{"formula": "BaPb2S3", "sg": "Pmmn", "xc": "r2SCAN+rVV10", "heavier-carrier mean m* [mₑ]": 0.60}
{"formula": "Ca2ZnWO6", "sg": "P21/c", "xc": "r²SCAN", "heavier-carrier mean m* [mₑ]": 2.81, "average effective mass m* of the heavier charge carrier relative to that of the lighter one": 1.25}